DFT results

- TaCl5 bound to hydroxylated monoclinic ZrO2(-111), areal density of bridging OH 4.5/nm², non-dissociative adsorption, θ = 0.75 nm⁻²: ωB97M-V//r2SCAN+rVV10 (remark: not checked against measurements; a bond of the surface opens) adsorption energy E_ads (negative = exothermic) -3.19 eV
- the gas-phase dissociative electron attachment e⁻ + GaCl(OH)2 → GaCl(OH) + OH⁻: ωB97M-V//ωB97X-D3(BJ) (remark: not checked against measurements) thermochemical threshold at 0 K 2.53 eV
- gas-phase dissociative ionization e⁻ + WCp(CO)2(NO) → WCp(CO)2 + NO⁺ + 2 e⁻: ωB97M-V//ωB97X-D3(BJ) (remark: not checked against measurements; far from the other functionals; a ground state's spin is unsure) thermochemical threshold at 0 K 13.09 eV
- c-BN, point defect V_B, charge -2, spin 1/2, about C3v symmetry, nucleus: B with 4 N at 1.52 to 1.59 Å, 1.52 Å from the atom with the most spin, mean of 3 alike: HSE06 (remark: in a test radical the isotropic part was over 25% off the all-electron value) A(¹¹B) principal value (smallest in magnitude) -13.4 MHz, middle ¹¹B hyperfine tensor eigenvalue (ordered by magnitude) -22.0 MHz, largest-magnitude principal value of the ¹¹B hyperfine tensor -22.7 MHz, core-polarization contribution to the ¹¹B isotropic hyperfine coupling constant 2.14 MHz
- SiH3 on the Co/Si-terminated CoSi(100) surface at an initial Si adatom coverage of 12.8 nm⁻², periodic surface cell of 1.17 square nanometres: optB88-vdW//rev-vdW-DF2 (remark: the same calculation in rev-vdW-DF2 missed its lab check on clean surfaces) ΔE_f [SiH4(g)/H2(g) reference] -0.52 eV, ΔE_ads relative to the clean surface (positive = weaker adsorption) 0.50 eV
- gas-phase reaction GaEt3 + HF → GaEt2F + C2H6: CCSD(T)//PBE0-D3(BJ) reaction enthalpy at 298 K -122.7 kJ/mol
- V3Ga2N (P4132), DFT-r2SCAN optimised crystal structure: r2SCAN + Boltzmann transport with a constant mean free path (remark: this method missed its lab check; a lower, magnetic state may exist; the mean Hall coefficient's sign depends on the scattering that is assumed; the bands' parts of the mean Hall coefficient nearly cancel, so unequal scattering could change even its sign) weak-field ordinary Hall coefficient at 295 K 0.291 ×10⁻¹⁰ m³/C
- Si(100)-(2×1) with two H per dimer, one on each dimer atom, reaction Si-H* + HfCp(OMe)3 → Si-Hf(C5H5)(OMe)2* + MeOH (HfCp(OMe)3 = (cyclopentadienyl)trimethoxohafnium), surface cell area 1.18 nm², p = 10 Pa: transition-state theory on rev-vdW-DF2//r2SCAN+rVV10 (remark: this method missed its lab check on sticking probabilities; with estimated vibrations) log10 of the net turnover frequency in s⁻¹ at 150 °C, neglecting competing reactions -12.4, log10 of the net turnover frequency in s⁻¹ at 250 °C, neglecting competing reactions -10.8, log10 of the net turnover frequency in s⁻¹ at 350 °C, neglecting competing reactions -9.7, log10 of the net turnover frequency in s⁻¹ at 450 °C, neglecting competing reactions -8.9
- B4 ZnO, point defect As_Zn, charge +2, spin 1/2, about C3v symmetry, nucleus: Zn with 4 O at 1.96 to 2.03 Å, 5.13 Å from the atom with the most spin: HSE06 (remark: this charge is never the stable one; the isotropic part lacks core polarization) smallest-magnitude principal value of the ⁶⁷Zn hyperfine tensor 2.86 MHz, principal component of A(⁶⁷Zn) with the second-largest absolute value 2.86 MHz, ⁶⁷Zn principal hyperfine coupling constant (largest in magnitude) 3.51 MHz
- O vacancy near the interface of HfO2/SiO2 on Si(001) (model 2), 0.8 Å into the amorphous SiO2 from interface 1, the upper (001) face of Si against SiO2, total charge 0, reaction: Si-Si + H2O → Si-OH + H-Si: r2SCAN (remark: one path at one site in one model; only H's modes are counted, with one too many at the saddle; not checked against measurements) zero-point energy of the transition state minus that of the reactant state, with hydrogen -0.062 eV, ΔE_ZPE‡ (forward, D) -0.044 eV, zero-point correction to the reverse barrier with hydrogen 0.034 eV, ZPE correction to the reverse activation energy (D) 0.024 eV, ZPE(final state) − ZPE(initial state), H isotope -0.096 eV, reaction-energy shift from zero-point motion for ²H -0.068 eV
- TiSi2 (Fddd), random substitution of silicon by phosphorus, 11.9 defects per 100 lattice sites, i.e. 18% of the Si sublattice: LDA on PBEsol geometries density of states at the Fermi level 0.24 states/(eV atom)
- N vacancy with added F near the interface of Al2O3 on GaN(0001), Al2O3/GaN interface 1, gallium-polar (0001) orientation of the GaN, 1.5 Å into the GaN: TASK (remark: one site in one model; a metastable level in HSE06; the same calculation in HSE06 missed its lab check) thermodynamic charge transition level ε(+2/+1) referenced to the GaN valence band maximum 2.41 eV, thermodynamic charge transition level ε(+1/0) referenced to the GaN valence band maximum 1.38 eV
- AlN (P63mc), four-layer ABC-stacked (cubic) inclusion on (0001), both interfaces combined: HSE06 on r2SCAN geometries potential energy offset for electrons across the fault, cation-face side minus anion-face side -1.141 eV
- reaction SnF2Cl(g) → SnF2(g) + Cl(g): PBE0-D3(BJ)//ωB97X-D3(BJ) (remark: not checked against measurements) BDE at 0 K 1.65 eV
- zinc-blende GaAs, point defect Zn_i, Δμ_i = 0 for all elements, relative to the elemental phases: rev-vdW-DF2 with HSE06 band edges (remark: a lower state may be missing; not checked against measurements) energy of defect formation with the Fermi level at the gap centre 2.33 eV, energetically most favorable charge state, Fermi level halfway between VBM and CBM 2 e
- β-Si3N4 (P63/m), Ge on Si's site next to a vacancy of N, charge -2, spin 1/2, on the N site with 3 Si at a mean 1.74 Å, about Cs symmetry, nucleus: N with 2 Si at 1.66 to 1.67 Å and 1 Ge at 2.15 Å, 2.15 Å from the atom with the most spin, mean of 2 alike: HSE06 ¹⁴N isotropic hyperfine coupling constant 38.4 MHz, ¹⁴N anisotropic hyperfine constant b (A∥ = a + 2b) 3.95 MHz, quadrupolar coupling constant C_Q for nitrogen-14 -1.70 MHz, nuclear quadrupole coupling asymmetry η 0.10, spin density integrated over the atom's Voronoi cell 0.092 electrons, atomic s spin population ρ_s (PAW sphere) 0.013 electrons
- gas-phase electron-impact dissociative ionization ScH + e⁻ → Sc⁺ + H + 2e⁻: ωB97M-V//ωB97X-D3(BJ) (remark: not checked against measurements; a ground state's spin is unsure; spin-contaminated) thermochemical threshold at 0 K 8.75 eV
- dissociative electron attachment to gas-phase HNSi yielding Si⁻ and NH, parent molecule: iminosilylene: r2SCAN-D4//ωB97X-D3(BJ) (remark: not checked against measurements) thermochemical threshold at 0 K 4.79 eV
- Ge (Fd-3m), sodium interstitial at a coherent twin boundary (CTB) lying on (111), defect charge of +1: r2SCAN (VASP) Bader charge on Na at the most stable fault site 0.8 e, distance from Na to its nearest Ge neighbour at the most energetically favourable site in the fault 2.739 Å, sodium Bader net charge away from the fault (bulk-like site) 0.8 e, smallest sodium–germanium separation well away from the fault 2.606 Å
- cluster of 2 Ta atoms on the clean (100) surface of distorted cubic TaN: PBEsol (remark: a soft, vacancy-free slab, unlike the real crystal; the same calculation in r2SCAN+rVV10 missed its lab check; reactions weren't searched for, so a lower one may exist) energy of the configuration with broken surface bonds relative to the lowest-energy intact one -0.70 eV
- gas-phase silylation Cu(acac)2 + Si2H6 → Cu(SiH3)(acac) + SiH3OC(CH3)(CHC(CH3)(O)), acac: acetylacetonate: ωB97M-V//ωB97X-D3(BJ) (remark: not checked against measurements) enthalpy of reaction at 298 K 75.3 kJ/mol, reaction Gibbs free energy (T = 100 °C, p = 1 bar) 59.9 kJ/mol, reaction Gibbs free energy (T = 200 °C, p = 1 bar) 56.1 kJ/mol, reaction Gibbs free energy (T = 300 °C, p = 1 bar) 52.4 kJ/mol, reaction Gibbs free energy (T = 400 °C, p = 1 bar) 48.8 kJ/mol
- Al(CH3)* → Al* + CH3* on Rh(111): RPBE//rev-vdW-DF2 reaction barrier measured from the adsorbed reactant 1.38 eV
- (111) TB in β-Ga2O3: PBEsol (remark: from thin grains and few k-points, so it can be tenths of an eV off; the two grains' band edges are offset, which narrows the gap) calculated electronic band gap 2.07 eV
- gas-phase dissociative electron attachment e⁻ + Al(vinyl)Cl → Al(vinyl)⁻ + Cl: ωB97M-V//ωB97X-D3(BJ) (remark: not checked against measurements) thermochemical threshold at 0 K 3.47 eV
- amorphous InGaO_x (In/Ga = 1/2), O atom (bonded to 2 In and 2 Ga; 3.99 Å from the defect) at interstitial H (charge +1; as a hydroxyl; nearest metals Ga at 2.5 Å, In at 2.6 Å, In at 2.6 Å, In at 2.9 Å and In at 2.9 Å): r2SCAN (remark: such values missed their lab check; a learned potential made the glass; includes a lasting rearrangement of the glass) oxygen-17 quadrupolar coupling C_Q 2.84 MHz, asymmetry parameter of the nuclear quadrupole interaction 0.24
- Sc in place of Ga paired with a vacancy of N at the 180° domain wall on (10-10) in wurtzite GaN, the zigzag inversion boundary IDB*, charge +1, defect at (0.333, 0.667, 0) and (-0.333, 0.333, 0) of the non-polar parent's cell, one defect per 99 Å² of wall, wall moving held flat: HSE06 on r2SCAN+rVV10 geometries (remark: not checked against measurements) activation energy for motion of an equal area of pristine domain wall 3.425 eV
- Pt (Fm-3m), freestanding 0.64-nm-diameter nanowire oriented along the [110] direction, 6 atoms/cell: RPBE on rescaled PBEsol geometries (remark: not checked against measurements) excess energy with respect to bulk at 0 K 0.970 eV per atom, excess energy per unit nominal surface area at 0 K 1.60 J m⁻²
- gas-phase dissociative electron attachment e⁻ + MoCp(CO)3 → Mo(CO)3⁻ + Cp: PBE0-D3(BJ)//ωB97X-D3(BJ) (remark: not checked against measurements) thermochemical threshold at 0 K 2.54 eV
- aqueous conversion of [Zr(C2H3O2)(OH)4(H2O)]⁻ (distorted octahedral, singlet, ligand bound by 1 carboxyl O) to [Zr(C2H3O2)(OH)4]⁻ (octahedral, singlet, ligand bound by 2 carboxyl O), balanced by liquid water; ligand, in any protonation state: acetate: LC-ωPBE-D3(BJ)/SMD//B3LYP-D4 with no outer waters (remark: not checked against measurements) standard-state Gibbs free energy change (25 °C) -0.9 kJ/mol
- m-HfO2, H_i-N_i, total spin moment of 0 μB in the +2 charge state and 1 μB in the +1 charge state, with a metastable structure in the +1 charge state: HSE06 (remark: one charge is never the lowest (negative U); the host also self-traps holes; such energies were too low in their lab check) photon energy of vertical emission on hole capture at charge +1, if radiative 3.91 eV
- amorphous TiO2 with 4.1 OH per nm², reaction HfCp2Me2 → Hf(C5H5)2Me* + Me* (HfCp2Me2 = bis(cyclopentadienyl)dimethylhafnium), 1.46 nm² cell, gas at 10 Pa: transition-state theory on r2SCAN+rVV10 (remark: this method missed its lab check on sticking probabilities; a lower path may exist; one patch of a glass that a learned potential made; with estimated vibrations) log10 of the first-order pre-exponential factor for reaction of the adsorbed species in s⁻¹ at 250 °C 11.2, decadic logarithm of the rate coefficient in s⁻¹ for reaction out of the adsorbed state at 250 °C 5.7
- splitting of CH3OH* into CH3* and OH* on the CoSi2(111) surface with silicon as the outermost layer: harmonic transition-state theory on r2SCAN+rVV10//rev-vdW-DF2 (remark: the same calculation in rev-vdW-DF2 missed its lab check on barriers) log10 of the forward rate constant in s⁻¹ at 200 °C 4.2, log10 of the forward rate constant in s⁻¹ at 300 °C 5.9, log10 of the forward rate constant in s⁻¹ at 400 °C 7.2, log10 of the reverse rate coefficient in s⁻¹ per surface site at 300 °C, for unit coverages of the reacting species -7.3, reactive sticking coefficient at 300 °C (log10) -4.5